First-principles data

Crystal & Theory & Remark & Result \\
\hline
LaSc$_{0.75}$Al$_{0.25}$O$_3$/KTaO$_3$ on a (001) SrTiO$_3$ substrate & a dielectric-dependent hybrid + SOC & - & hole barrier from the first layer into the second layer 0.285 eV; calculated energy gap of the first layer 6.288 eV; calculated energy gap of the second layer 3.854 eV \\
Al0.6875Ga0.3125P0.8125Sb0.1875/Zn0.75Cd0.25S0.625Se0.375 on Ge(110) & HSE06 + SOC & - & hole barrier from the first layer into the second layer 0.955 eV; calculated energy gap of the first layer 1.668 eV; calculated energy gap of the second layer 2.364 eV \\
CaTiO$_3$/LaGaO$_3$ on a (001) LaAlO$_3$ substrate & a dielectric-dependent hybrid + SOC & - & hole barrier from the first layer into the second layer -0.027 eV; calculated energy gap of the first layer 3.935 eV; calculated energy gap of the second layer 5.348 eV \\
In$_{0.1875}$Al$_{0.5}$Ga$_{0.3125}$P$_{0.3125}$Sb$_{0.6875}$/Cd$_{0.5}$Hg$_{0.5}$S on a (110) InP substrate & HSE06 + SOC & - & hole barrier from the first layer into the second layer 1.296 eV; calculated energy gap of the first layer 1.123 eV; calculated energy gap of the second layer 1.161 eV \\
KTaO$_3$/LaScO$_3$ on a (001) SrHfO$_3$ substrate & a dielectric-dependent hybrid + SOC & - & hole barrier from the first layer into the second layer 0.127 eV; calculated energy gap of the first layer 3.568 eV; calculated energy gap of the second layer 6.132 eV \\
PbTiO$_3$/BiScO$_3$ on a (001) PbTiO$_3$ substrate & a dielectric-dependent hybrid + SOC & - & hole barrier from the first layer into the second layer 0.007 eV; calculated energy gap of the first layer 2.467 eV; calculated energy gap of the second layer 3.612 eV \\
AgTaO3/PbSn0.75Ti0.25O3 on PrScO3(001) & a dielectric-dependent hybrid + SOC & - & hole barrier from the first layer into the second layer 0.044 eV; calculated energy gap of the first layer 3.173 eV; calculated energy gap of the second layer 3.453 eV \\
In0.0625Ga0.9375As/Hg0.4375Zn0.5625S0.875Se0.0625Te0.0625 on Ge(110) & HSE06 + SOC & - & hole barrier from the first layer into the second layer 0.888 eV; calculated energy gap of the first layer 1.204 eV; calculated energy gap of the second layer 1.440 eV \\
Y$_{0.5}$La$_{0.5}$GaO$_3$/NaNbO$_3$ on a (001) NaNbO$_3$ substrate & a dielectric-dependent hybrid + SOC & - & hole barrier from the first layer into the second layer 0.031 eV; calculated energy gap of the first layer 5.999 eV; calculated energy gap of the second layer 3.531 eV \\
InAs0.3125P0.6875/Hg0.0625Cd0.9375S on InP(110) & HSE06 + SOC & - & hole barrier from the first layer into the second layer 1.061 eV; calculated energy gap of the first layer 1.043 eV; calculated energy gap of the second layer 1.957 eV \\
BaTiO$_3$/YInO$_3$ on a (001) SrTiO$_3$ substrate & a dielectric-dependent hybrid + SOC & - & hole barrier from the first layer into the second layer -0.073 eV; calculated energy gap of the first layer 3.203 eV; calculated energy gap of the second layer 4.898 eV \\
Ge/Hg$_{0.1875}$Zn$_{0.5625}$Mg$_{0.25}$S on a (110) Ge substrate & HSE06 + SOC & - & hole barrier from the first layer into the second layer 2.069 eV; calculated energy gap of the first layer 0.716 eV; calculated energy gap of the second layer 2.507 eV \\
Cd0.5Mg0.5S0.625Se0.375/InP on InP(110) & HSE06 + SOC & - & hole barrier from the first layer into the second layer -1.128 eV; calculated energy gap of the first layer 2.697 eV; calculated energy gap of the second layer 1.384 eV \\
β-Al0.75Ga1.25O3/β-Al0.25In0.25Ga1.5O3 on β-Al0.5Ga1.5O3(001) & a dielectric-dependent hybrid + SOC & this method failed a lab check: barrier for holes & hole barrier from the first layer into the second layer -0.098 eV \\
PbTi$_{0.5}$Sn$_{0.5}$O$_3$/SrHfO$_3$ on a (001) SrHfO$_3$ substrate & a dielectric-dependent hybrid + SOC & - & hole barrier from the first layer into the second layer 1.184 eV; calculated energy gap of the first layer 3.014 eV; calculated energy gap of the second layer 6.437 eV \\
Sr$_{0.5}$Pb$_{0.5}$Zr$_{0.25}$Ge$_{0.75}$O$_3$/CaSn$_{0.5}$Zr$_{0.5}$O$_3$ on a (001) SrTiO$_3$ substrate & a dielectric-dependent hybrid + SOC & - & hole barrier from the first layer into the second layer 1.339 eV; calculated energy gap of the first layer 3.723 eV; calculated energy gap of the second layer 6.872 eV \\
Mg0.25Zn0.75O/Mg0.125Zn0.875O on Mg0.375Zn0.625O(0001) & HSE06 + SOC & this method failed a lab check: barrier for holes & hole barrier from the first layer into the second layer -0.108 eV \\
ZnTe$_{0.375}$S$_{0.625}$/Ge on a (110) Ge substrate & HSE06 + SOC & - & hole barrier from the first layer into the second layer -1.121 eV; calculated energy gap of the first layer 1.989 eV; calculated energy gap of the second layer 0.716 eV \\
LaScO$_3$/KNbO$_3$ on a (001) KNbO$_3$ substrate & a dielectric-dependent hybrid + SOC & - & hole barrier from the first layer into the second layer -0.103 eV; calculated energy gap of the first layer 6.197 eV; calculated energy gap of the second layer 2.889 eV \\
Ga$_{0.9375}$In$_{0.0625}$N/In$_{0.1875}$Al$_{0.4375}$Ga$_{0.375}$N on a (10−10) GaN substrate & HSE06 + SOC & this method failed a lab check: barrier for holes & hole barrier from the first layer into the second layer 0.187 eV \\
BaZrO3/Pb0.5Sr0.5HfO3 on a (001) Pb0.5Sr0.5HfO3 substrate & a dielectric-dependent hybrid + SOC & - & hole barrier from the first layer into the second layer -1.140 eV; calculated energy gap of the first layer 5.292 eV; calculated energy gap of the second layer 4.271 eV \\
KNb0.75Ta0.25O3/AgTaO3 on a (001) KNb0.75Ta0.25O3 substrate & a dielectric-dependent hybrid + SOC & - & hole barrier from the first layer into the second layer -0.548 eV; calculated energy gap of the first layer 3.019 eV; calculated energy gap of the second layer 3.227 eV \\
β-Al0.25Ga1.75O3/β-Al1.25Ga0.75O3 on β-Ga2O3(010) & a dielectric-dependent hybrid + SOC & this method failed a lab check: barrier for holes & hole barrier from the first layer into the second layer 0.111 eV \\
BaSnO3/LaLuO3 on BaSnO3(001) & a dielectric-dependent hybrid + SOC & - & hole barrier from the first layer into the second layer -0.879 eV; calculated energy gap of the first layer 3.031 eV; calculated energy gap of the second layer 6.608 eV \\
KNbO$_3$/Ba$_{0.5}$Pb$_{0.5}$Zr$_{0.75}$Ti$_{0.25}$O$_3$ on a (001) KNbO$_3$ substrate & a dielectric-dependent hybrid + SOC & - & hole barrier from the first layer into the second layer -0.661 eV; calculated energy gap of the first layer 2.889 eV; calculated energy gap of the second layer 3.531 eV \\
Mg$_{0.75}$Zn$_{0.25}$S/Ge on a (110) Ge substrate & HSE06 + SOC & - & hole barrier from the first layer into the second layer -2.972 eV; calculated energy gap of the first layer 3.980 eV; calculated energy gap of the second layer 0.716 eV \\
AlN/Ga$_{0.375}$Al$_{0.625}$N on a (0001) AlN substrate & HSE06 + SOC & this method failed a lab check: barrier for holes & hole barrier from the first layer into the second layer -0.300 eV \\